{"compound": "Sn5C3Ge2", "space_group": "P3m1, trigonal", "method": "DFT-r2SCAN", "unit-cell edge length a [angstrom]": 3.837, "cell parameter along the c axis [angstrom]": 16.23}